Simulation summary

Formula	Space group	Theory	Result
NaCoNi₂O₆	C2/m	SevenNet-l3i5 (machine-learned potential)	K0 46 GPa
NaMg₂AlSe₃S	Cm	DFT (PBEsol)	ρ_calc 3.038 g/cc; ⟨dNN⟩ 2.416 Å; unit-cell edge length a 8.854 Å; length of lattice vector b 8.769 Å; unit cell dimension c 6.746 Å; lattice parameter β (conventional cell) 129.9 °